Calculated properties

α-cristobalite SiO₂(101) with a single-silanol density of 4.9 nm⁻², band of the O-H stretch of weakly hydrogen-bonded OH bonded to Si (the lower in wavenumber of 2 such; 2 modes per cell) at the reacting site before the step O-H* + HfCl4 → O-HfCl3* + HCl, slab model with a cell area of 1.6 nm² / rev-vdW-DF2 / average bond length for the stretching mode: 0.981 Å
β-Si3N4(0001) with 6.0 NH2 and 6.0 NH per nm², loss peak (mostly the scissor of NH2 bonded to Hf and Si) in the infrared difference spectrum (after less before, reacting groups only, field normal to the surface, 20 cm-1 line width) of the step N-H* + N-HfCl3* → (N)2HfCl2* + HCl (earlier: HfCl4 binds at N-H and loses Cl as HCl), 1.5 nm² cell / r2SCAN+rVV10 (remark: not checked against measurements; the product may have lower forms) / I_IR lost per cell (one line of equal height): 6.9 km/mol
cubic Y₂O₃ (Ia3̄), Zr_Y–Ca_Y pair, ground-state configuration in each charge state / DD-r2SCAN (remark: not checked against measurements) / donor level (+/0) above E_v: 1.13 eV / ∂(ε(+1/0) − E_VBM)/∂P: -9 meV/GPa / pressure coefficient of the (+1/0) transition level relative to the conduction band, as depth below the CBM: 38 meV/GPa
O-deficient site (V_O) with 2 F added, close to the a-HfO₂/a-In₃GaZn₂O₈ interface, distance from interface 1 into the amorphous In₃GaZn₂O₈: 2.9 Å / HSE (remark: one site in one model; includes a wider rearrangement of the stack; a lower structure may be missing; its depth differs with its charge; not checked against measurements) / E_b (positive = bound) vs. 2 isolated interstitial F atoms 5.4 Å into a-In₃GaZn₂O₈, E_F at the VBM of a-In₃GaZn₂O₈: 3.18 eV / BE (positive if bound) vs. 2 separate interstitial F 5.4 Å into a-In₃GaZn₂O₈, E_F at the a-In₃GaZn₂O₈ gap centre: 3.18 eV
an intermediate of the gas-phase ligand exchange ReF6 + Al(CH3)2Cl → ReClF5 + Al(CH3)2F, doublet, with both the old and the new bonds / PW6B95-D3(BJ)//ωB97X-D3(BJ) (remark: not checked against measurements; strong spin-orbit coupling is left out) / ΔH(298 K) relative to separated reactants: -34.7 kJ/mol
amorphous In-Zn-O with In:Zn = 1:2, O atom (bonded to 2 In and 2 Zn; 3.58 Å from the defect) at interstitial H (charge -1; as H on metal; nearest metals Zn at 1.6 Å, In at 1.8 Å, Zn at 2.4 Å, Zn at 2.9 Å and Zn at 3.1 Å) / HSE06 on r2SCAN geometries (remark: such values missed their lab check; a learned potential made the glass; usually not the lowest form at this charge) / ¹⁷O NMR quadrupolar coupling parameter C_Q: -3.53 MHz
H loss from adsorbed CH₃CH₂OH to give CH₂CH₂OH* and H* on Ir(111) after preadsorption of 1.9 C5H5 per nm², periodic surface cell of 1.61 square nanometres / rev-vdW-DF2 (remark: this method missed its lab check on clean surfaces' barriers; the layer has a lower arrangement that the search missed; it binds differently on the clean surface; the clean surface's cell may differ in width) / ΔΔE_TS (covered − clean, each vs. gas phase): 0.31 eV
GaN(0001) with 75% of the surface Ga atoms terminated by OH and 25% by H₂O, etch step *Ga + *OH + HCl(g) + H2O(g) → *Ga-Cl + H2O(g) + H2O(g) (HCl turning OH into H2O, with H2O as the proton's relay), in-plane supercell area: 1.05 nm2 / RPBE//r2SCAN+rVV10 (remark: not checked against measurements; a barrierless path may exist; a higher saddle may lie on the way; the polar slab has an unscreened field; the saddle may be that of another motion; the surface is metastable, as it has a lower form) / overall energy barrier, desorption included (largest energy rise from any state to any later state): 0.85 eV
gas-phase dissociative electron attachment e⁻ + SePhCl → SeCl⁻ + Ph / B2GP-PLYP-D3(BJ)//ωB97X-D3(BJ) (remark: not checked against measurements) / E_th (thermochemical, 0 K): 0.79 eV
Sn(NMe2)4 adsorbed on bare hexagonal La2O3(0001), coverage 0.83 per nm², intact / r2SCAN+rVV10 (remark: not checked against measurements) / adsorption energy E_ads (negative = exothermic): -2.39 eV
amorphous HfO2 on amorphous InGa3Zn2O8, Hf atom (bonded to 5 O at 2.04 to 2.40 Å and 1 N at 2.04 Å; bonded to the added N; 2.4 Å into the amorphous HfO2 from the interface) at an O vacancy with added N (charge -1; 1.0 Å into the amorphous HfO2 from the interface) in a stack / HSE (remark: one small model of the interface) / IAO atomic charge of hafnium in the electronic ground state: 1.46 e
post-reactive complex in the gas-phase reaction of RuHCl₃ with H₂ to give RuH₂Cl₂ and HCl, S = 0 / ωB97X-D3(BJ) / H-Cl internuclear distance for the bond formed in going from reactants to products: 1.31 Å / MBO of the H–Cl bond that forms in the reaction: 0.87
gas-phase formation of BBr₂NHN(CH₃)₂ and HBr from BBr₃ and (CH₃)₂NNH₂ by protonolysis / ωB97M-V//ωB97X-D3(BJ) (remark: this method missed its lab check on activation energies) / enthalpy of the singlet transition state relative to the separated reactants at 298 K: -10.9 kJ/mol
GaAl3P4 (P-43m), Hf on Ga's site, an ordered alloy / r²SCAN / nearest-neighbour Hf–P distance, charge state +1: 2.50 Å / Hf dopant offset from the lattice site at q = +1: 0.02 Å / nearest-neighbour Hf–P distance, charge state 0: 2.50 Å / Hf dopant offset from the lattice site at q = 0: 0.01 Å
WSe₂, struck Se lattice atom, 2H, bonded to 3 W, 150-atom periodic cell, 0 K, lattice optimised with r2SCAN+rVV10, four-index PKA direction [-0.18 -0.82 1 0.12], 50° from the closest bond, path 0.8 Å from the W atom lying 4.1 Å ahead, E_R = 51.4 eV (single run) / r2SCAN molecular dynamics / time at which the potential energy reaches its maximum: 246.8 fs / PKA displacement at the potential energy maximum: 1.92 Å / closest approach between any two selenium atoms in the cell: 1.76 Å / Se–W distance of closest approach in the simulation cell: 1.65 Å / closest approach between any two tungsten atoms in the cell: 2.25 Å
monoclinic HfO₂ (P2₁/c), Y_Hf–F_O pair, ground-state configuration in each charge state / HSE (remark: not checked against measurements) / donor level (+/0) above E_v: 0.25 eV / ∂(ε(+1/0) − E_VBM)/∂P: 0 meV/GPa / pressure coefficient of the (+1/0) transition level relative to the conduction band, as depth below the CBM: 0 meV/GPa
clean InP(110) surface after uptake of 2.7 Cl atoms/nm², in-plane supercell area: 1.47 nm2 / rev-vdW-DF2//r2SCAN+rVV10 (remark: a rebuilt layer, which a real surface needn't reach; r2SCAN+rVV10 missed its lab check on level shifts) / vacuum level offset between the modified and unmodified surfaces (modified minus unmodified), referenced to the bulk-like region of the slab: 0.98 eV
In dangling-bond defect (two In–P back bonds, one In–O) in the interfacial region of Al₂O₃ on In-terminated InP(001), 0.5 Å into the InP from interface 1, the upper cation-terminated (001) face of InP against Al2O3, total charge 0, reaction: In• + HCl → In-Cl + H / RPBE (remark: one path at one site in one model; not checked against measurements) / asymptotic reaction energy (separated reactants to separated products): 1.21 eV
amorphous In-Ga-Zn-O (In:Ga:Zn = 2:3:1), Ga atom (neighbours O at 1.82, 1.85, 1.88 and 1.88 Å; nearest metal Ga at 3.06 Å; 2.41 Å from the defect) at interstitial H (charge +1; as a hydroxyl; nearest metals Ga at 2.4 Å, Ga at 2.6 Å, In at 2.7 Å, Ga at 2.8 Å and Ga at 3.0 Å) / r2SCAN ΔSCF (remark: not checked against measurements; a learned potential made the glass; without the cell's charged background, about 0.2 eV higher per unit of positive charge) / Ga 2p core-level binding energy shift relative to the Ga average in the defect-free film: 0.40 eV
excess K atom in non-crystalline HfSiO₄, +1 charge state, Fermi level at the middle of the gap, averaged over supercells using the most stable site in each / DD-PBE0 on r2SCAN geometries (remark: not checked against measurements; a learned potential made the glass; the glass settled further in some cells) / formation energy with μ_K set to the energy of an isolated K atom: -4.00 eV
NiSi(010) (clean surface, Pnma indexing, b = shortest axis), surface Ni atom (bonded to 4 Si, and to F of the adsorbate; 0.1 Å above the adsorbate-free surface's top heavy atom) beside intact adsorbed SF4, surface coverage 0.89 nm⁻² / r2SCAN ΔSCF on r2SCAN+rVV10 geometries (remark: its lab check passed, but had no case like this; the thin slab distorts; the surface is metastable, as it has a lower form; at best metastable, as a reacted form is lower) / ΔBE(Ni 2p3/2) vs. the substrate peak: -0.93 eV / initial-state part of BE(Ni 2p3/2) − BE(substrate Ni 2p3/2): -0.86 eV / relaxation contribution to the Ni 2p3/2 chemical shift with respect to the substrate peak: -0.07 eV
bare TiN(100), surface Ti atom (bonded to 5 N, and to Cl of the adsorbate; 0.1 Å below the adsorbate-free surface's top heavy atom; one of 3 alike) beside reacted SiMeCl3 (split into CH3Cl2Si (on Ti) and Cl (on Ti)), coverage 0.86 per nm² / r2SCAN on r2SCAN+rVV10 geometries (remark: other products may be lower) / net Bader charge of the titanium atom in the ground state: 1.87 e / Bader atomic charge q(Ti) in the core-hole final state, hole charge counted: 1.49 e / difference between the highest and lowest initial-state Ti 2p3/2 shifts of like atoms: 0.30 eV
the reaction Ru(C2H5)Cp(CO)2* → Ru(CH3CH)Cp(CO)2* + H* on Ru(0001) precovered with 10.1 O per nm², 1.59 nm² cell / optB88-vdW//rev-vdW-DF2 (remark: the same calculation in rev-vdW-DF2 missed its lab check on clean surfaces' barriers; the barrier may be too high, as the path starts above the reactants' lowest state; any barrier to entering the layer is left out) / transition-state energy relative to the gas-phase reactant: 0.15 eV
reaction Ni(CH2CHCH2)(Cp)* → Ni(CH2CHCH2)* + (Cp)* on Ni-terminated δ-Ni2Si(100) (axes b < a < c) / harmonic transition-state theory on RPBE//rev-vdW-DF2 (remark: an adsorbate's ring lies on the surface, and has nearly left its metal; the saddle has no imaginary mode on a rigid slab) / log10 k_fwd (s⁻¹) at 200 °C: 11.7 / log10 k_fwd (s⁻¹) at 300 °C: 12.1 / log10 k_fwd (s⁻¹) at 400 °C: 12.3
O_i in the interfacial region of Al₂O₃ on Si(001), 7.7 Å into the Si from interface 2, the lower (001) face of Si against Al2O3, bonded to 2 Si at charge 0 / TASK (remark: one site in one model; shallow levels aren't counted) / q for all E_F within the Si band gap: 0.00 e
hydroxyl-covered (0001) face of alpha-Al₂O₃ bearing 15.3 bridged OH groups per square nanometre, Al atom (bonded to 3 O, and to O of the surface) of intact adsorbed Al(OMe)3, surface coverage 0.73 nm⁻² / HSE06 ΔSCF on r2SCAN+rVV10 geometries (remark: its lab check passed, but had no case like this) / ΔBE(Al 2p3/2) vs. the substrate peak: 0.87 eV
Sb-site-doped InSb (F-43m) with 9.0×10²⁰ Se atoms per cm³ (6.25% of that sublattice), periodic impurity array (q = 0), undoped r2SCAN+rVV10 latt. params., w/o SOC / r²SCAN (remark: not checked against measurements) / number of free electrons per dopant atom: 1
cubic In₂O₃, Mg_In–Mg_In pair, charge 0, on the In site with 6 O at 2.13 to 2.23 Å, atom: Mg with 5 O at 1.98 to 2.15 Å, part of the defect / r2SCAN ΔSCF (remark: such values missed their lab check, which had only other elements; the frozen core may make Mg's shifts 10 to 20% too large) / Mg 2p core-level binding energy shift relative to substitutional Mg on the In site in charge state -1: 0.29 eV / initial-state component of the Mg 2p XPS chemical shift, referenced to magnesium substituting for indium in the -1 charge state: 0.32 eV / final-state component of the Mg 2p CLS (vs. Mg_In with q = -1): -0.03 eV
amorphous In-Ga-O with In:Ga = 1:1, In atom (bonded to 5 O at 2.06 to 2.35 Å), defect-free quenched configuration #5 / r²SCAN (remark: such values missed their lab check, which had only other elements; a learned potential made the glass) / indium-115 quadrupolar coupling C_Q: 139 MHz / quadrupolar asymmetry parameter η_Q: 0.15
gaseous SbH(NHMe)2, name: hydridobis(methylamido)antimony / binary-encounter-Bethe (BEB) theory on G0W0 levels//ωB97X-D3(BJ) (remark: not checked against measurements) / electron-impact total ionization cross section (TICS) at 10 eV: 0.425 Å² / electron-impact total ionization cross section (TICS) at 12 eV: 1.42 Å² / electron-impact total ionization cross section (TICS) at 15 eV: 3.36 Å² / electron-impact total ionization cross section (TICS) at 20 eV: 7.19 Å² / electron-impact total ionization cross section (TICS) at 30 eV: 12.4 Å² / electron-impact total ionization cross section (TICS) at 50 eV: 16.3 Å²
bare Si(100), with buckled dimers (p(2×2)), surface Si atom (bonded to 3 Si, and to Si of the adsorbate; 0.4 Å below the adsorbate-free surface's top heavy atom) beside intact adsorbed SiH2(NEt2)2, coverage 0.42 per nm² / r2SCAN ΔSCF on r2SCAN+rVV10 geometries (remark: its lab check passed, but had no case like this; partly dissociated, with a bond stretched by over 18%; at best metastable, as a reacted form is lower) / Si 2p3/2 BE (vs. E_vac of the adsorbate-free surface, one-point calibration to experiment): 104.21 eV / ΔBE(Si 2p3/2) vs. the substrate peak: -0.03 eV / initial-state part of BE(Si 2p3/2) − BE(substrate Si 2p3/2): -0.04 eV / relaxation contribution to the Si 2p3/2 chemical shift with respect to the substrate peak: 0.01 eV
an O vacancy holding one H in amorphous In-Ga-Sn-Zn oxide (In:Ga:Sn:Zn = 2:1:1:2), mean over sites, Fermi level at the conduction band minimum, against ½O2 and ½H2 / r²SCAN (remark: a learned potential made the glass; not checked against measurements) / E_f (q = +1): 2.98 eV